Computed values

| compound | space group | case | functional | remark | result |
|---|---|---|---|---|---|
| tetragonal PrIrP | I4$_1$md | - | DFT-r2SCAN | 4f moments left out | net spin moment 0.00 μ_B/atom |
| pyrochlore Y$_2$Ru$_2$O$_7$ | - | - | DFT-r2SCAN | - | bulk modulus K 208 GPa |
| hexagonal Nb$_2$MoGaC$_2$ | P6$_3$/mmc | neutral V$_{\mathrm{Ga}}$ defect | DFT-r2SCAN | - | M$_{tot}$(with vacancy) − M$_{tot}$(pristine) 0.00 μB |
| Ag(C5H5N)(SCN) | P212121 | atoms: as cut | G0W0 from r2SCAN | - | computed E$_g$^QP (G₀W₀) 4.71 eV |